Compound & System & Theory & Distance between the H and F atoms that become bonded in the reaction [Å] & MBO of the H–F bond that forms in the reaction \\
\hline
reactant complex (RC) of the protolysis Hf(OH)$_2$F$_2$(g) + H$_2$O(g) → Hf(OH)$_3$F(g) + HF(g) & singlet spin state & ωB97X-D3(BJ) & 2.48 & 0.00 \\